Calculated properties

* Ti5Pd3 (P4/mmm): r2SCAN meta-GGA electronic DOS in a window of about ±0.2 eV centered on the Fermi energy 0.765 states/eV per atom
* (10-10) MgSc2B6 surface (P6/mmm), 18.6 Å film: PET-OMat-S (machine-learned potential) γ_surf 2.8 J m⁻²
* Mg3RhPd2Ga3 (P-62m), point defect Li_Mg, 1 in 9: HSE06 hybrid DFT substitution energy E_sub 0.2 eV
* FeWO4Cl (P4/nmm), neutral point defect Vac_W, 28-atom cell: r²SCAN+rVV10 (remark: not the ground state) calculated largest energy gap near the Fermi level 0.767 eV, calculated ε(lowest unoccupied) − ε(highest occupied) 0.000 eV
* (10-10) HfTaN2 surface (P-3m1), 10.3 Å film: r2SCAN meta-GGA γ_surf 0.1 J m⁻²
* MgLaRu2Ge2 (P4mm), Ni substituting for Ru, 1 in 8: HSE06 hybrid DFT (remark: doubtful: it includes the strain energy of another functional's geometry) substitution energy E_sub 0.7 eV
* CsTaAsPO8 (Cm): r²SCAN+rVV10 volume per atom 17 Å3/atom
* Ta2V3Rh (P63/mmc), Hf substituting for Ta, 1 in 12: r2SCAN meta-GGA cell parameter a 4.999 Å, lattice constant c 8.352 Å, mean dopant–neighbour distance over the 16 closest atoms 3.000 Å, relative change in volume per atom 0.592 %
* La2PdAgGe2 (P-6m2): HSE06 hybrid DFT electronic DOS in a window of about ±0.4 eV centered on the Fermi energy 0.469 states/eV per atom
* Au2Sn2Sb (Cmc21): DFT (PBEsol) (remark: without LO-TO splitting) top zone-centre optical mode 161 cm^-1
* titanium ditelluride (P63mc), nanosheet, 1 layer: DFT-LDA (remark: doubtful: it includes the strain energy of another functional's geometry) E_f -0.6 eV per atom
* (11-20) Pb3Se2Te surface (P-3m1), 8.8 Å film: r²SCAN+rVV10 conduction band minimum below the vacuum level 3.6 eV
* stannite Cu2CdGeSe4 (I-42m), Ru substituting for Cu, 6.25% Ru: HSE06 hybrid DFT total spin magnetic moment of the cell 3 μB, largest local magnetic moment (spin contribution) 2.029 μB
* Ti2Cu3Si (P63/mmc): HSEsol calculated energy band gap 0.0 eV
* HgZn3S3Te (P3m1), point defect P_S (next to 3 Hg and 1 Zn), 1 in 12: r²SCAN+D3(BJ) (remark: doubtful: the moment doesn't fit the electron count, so bands are partly filled on this k-mesh) total spin magnetic moment of the cell 0.556 μB, largest local magnetic moment (spin contribution) 0.063 μB
* AuSbTe2 (Cmmm), neutral point defect Te_Sb, 32-atom cell: HSE06 hybrid DFT electronic DOS in a window of about ±0.4 eV centered on the Fermi energy 0.408 states/eV per atom
* potassium trifluoroargentate(II) (Pnma), (100) surface plane, 6.2 Å film: PET-MAD-S 1.6 (machine-learned potential) γ_surf 0.3 J m⁻²
* Ti2VN3 (P21/m), (010) surface, 7.4 Å film: optB88-vdW electronic DOS in a window of about ±0.2 eV centered on the Fermi energy 0.598 states/eV per atom
* Cs3RbPt2Bi4 (Amm2): PET-OMat-S (machine-learned potential) Debye temperature Θ_D from the average sound velocity 90.58 K
* ordered Mg0.25Zn0.75Se (P-43m): EV93 calculated largest energy gap near the Fermi level 2.242 eV, calculated ε(lowest unoccupied) − ε(highest occupied) 2.242 eV
* LaPd4Se2 (P42/mnm), point defect K_La, 1 in 4: r2SCAN meta-GGA electronic DOS in a window of about ±0.4 eV centered on the Fermi energy 0.513 states/eV per atom
* Mg4CoIr3Sn4 (I-42m): vdW-DF-cx+SOC (remark: doubtful: it includes the strain energy of another functional's geometry) alloy formation enthalpy from the P4/nmm parent compounds MgCoSn and MgIrSn 1.570 meV per atom
* Co3Pt2Cu3 (Pmmm), point defect Ag_Cu (next to 6 Co, 2 Cu and 4 Pt), 1 in 12: r2SCAN meta-GGA electronic DOS in a window of about ±0.4 eV centered on the Fermi energy 0.500 states/eV per atom, spin polarization ratio near the Fermi energy -52.50 %, total spin magnetic moment of the cell 26.98 μB, largest local magnetic moment (spin contribution) 2.133 μB
* In2Ga4Te3Se3 (Cm), sheet, 2 layers: rev-vdW-DF2 (remark: doubtful) ionization potential (IP) 5.5 eV